Calculated properties

Crystal; Symmetry; Method; Formation energy [eV per atom]; experimental value
Ag2TeS3; Cc; DFT (PBE); 0.0; -
orthorhombic TlCuSb2Te4; Cmc21; DFT (PBEsol); -0.1; -
monoclinic CdAs; P21/c; r2SCAN+rVV10; -0.1; -
CrB3Se6; P63/m; DFT (r2SCAN); -0.3; -
orthorhombic Ca3SnH2; Cmcm; r2SCAN+rVV10; -0.8; -
monoclinic Ho3Cu4Sn4; C2/m; DFT (r2SCAN); -0.6; -
orthorhombic Cu2CdO3; Pmmn; DFT (r2SCAN); -0.9; -
rhombohedral CoZrF6; R-3; r2SCAN+U; -3.4; -
orthorhombic Co2VO4(AsO4); Amm2; r2SCAN+U; -1.5; -
orthorhombic MnFeCrS4; Imma; DFT (r2SCAN); -0.9; -
tetragonal LiBF4; P-42m; r2SCAN+rVV10; -3.1; LiBF4 (P3121): formation enthalpy = -1838.4 kJ/mol (298 K)
cubic NaPtSi; P213; DFT (r2SCAN); -0.5; -